According to r2SCAN on HSE06 geometries, an Al-for-Ge substitution adjacent to a Ga-for-Ge substitution (Al$_{Ge}$–Ga$_{Ge}$) in rutile germanium(IV) oxide (space group P4$_2$/mnm) (charge -1, spin 1/2, about Cs symmetry, nucleus: Ge with 6 O at 1.83 to 1.95 Å, 1.95 Å from the atom with the most spin) has a ⁷³Ge quadrupolar coupling constant of 19.1 MHz and a Voronoi atomic spin population ρ of -0.008 electrons.